First-principles data

HSE06 predicts that Ca2ZrO3 (space group P63/mmc) has a calculated band gap of 1.14 eV.

r2SCAN gives a (110)-oriented Rh5Ge3 surface (space group Pbam) a γ_surf of 1.68 J/m².

r2SCAN predicts that NaSr5GeSe5 (space group Cm) has a volume per atom of 30.6 Å^3/atom.

HSE06 gives Cu6SnWS8 (space group P-4m2) a calculated band gap of 0.58 eV.

r2SCAN+rVV10 predicts that a (010)-oriented Mg3In4 surface (space group Cmmm) has a work function of 4.38 eV.

r2SCAN predicts that Ta2Os (space group I4/mmm) has a total magnetic moment per atom of 0.00 μ_B/atom.

PBEsol gives Al4Mo5ReN12 (space group Amm2) a ρ_calc of 7.42 g/cc, a decomposition energy (negative if stable) of -8 meV per atom and an electronic DOS g(EF) of 0.18 per eV per atom.

r2SCAN+rVV10 gives LaCuTe2 (space group Pnma) a ρ_calc of 6.08 g/cc, a decomposition energy (negative if stable) of 123 meV per atom and an E_coh per atom of 4.45 eV atom⁻¹.

r2SCAN predicts that W24N47Br (space group P1) has a total magnetic moment per atom of 0.00 μ_B/atom.

r2SCAN+rVV10 predicts that LaBiOS2 (space group R-3m) has a volume per atom of 23.0 Å^3/atom.

r2SCAN+rVV10 gives Sc4GeSe3 (space group I4/mmm) a ρ_calc of 5.00 g/cc, a decomposition energy (negative if stable) of -3 meV per atom, an E_coh per atom of 5.32 eV atom⁻¹ and an electronic DOS g(EF) of 0.40 per eV per atom.

r2SCAN+rVV10 predicts that Au (space group P63/mmc) has a rigidity modulus of 18 GPa and an E of 51 GPa. As measured, Au (Fm-3m) has a shear modulus of 28 GPa (hard) and a Young's modulus of 79 GPa (annealed).

r2SCAN gives a (0001)-oriented CoIr2 surface (space group P-3m1) (slab: large) an adsorption energy of H2O calculated with the r²SCAN functional of -0.46 eV.

r2SCAN predicts that Li3CoN2 (space group Ibam) has a volume per atom of 8.9 Å^3/atom.

r2SCAN predicts that TiB3O6 (space group P63/m) has an enthalpy of formation of -2.68 eV atom⁻¹.

r2SCAN+rVV10 gives Bi15SbO8F32 (space group P1) a ρ_calc of 8.68 g/cc and an E_coh per atom of 4.04 eV atom⁻¹.

r2SCAN predicts that Ac2CdAs4 (space group P21) has an enthalpy of formation of -1.05 eV atom⁻¹.

r2SCAN gives a (121)-oriented LuF3 surface (space group Pnma) a γ_surf of 0.80 J/m².

HSE06 predicts that KSi2Se4 (space group C2/m) has a calculated minimum direct energy gap of 2.88 eV and a calculated energy gap including spin-orbit interaction of 2.69 eV.

r2SCAN+U+rVV10 predicts that CrSiF6 (space group P-1) has a calculated minimum direct energy gap of 2.07 eV.

r2SCAN+rVV10 gives K2NiF4-type Rb2MgF4 an enthalpy of formation of -3.42 eV atom⁻¹.

HSE06 gives SrLaYScO5Cl (space group P4/nmm) a calculated band gap of 5.34 eV.

r2SCAN predicts that MnGaAl2 (space group I4/mmm) has a calculated band gap of 0.00 eV.

HSE06 predicts that NbReO6 (space group P-1) has a calculated minimum direct energy gap of 2.80 eV and a calculated energy gap including spin-orbit interaction of 2.37 eV.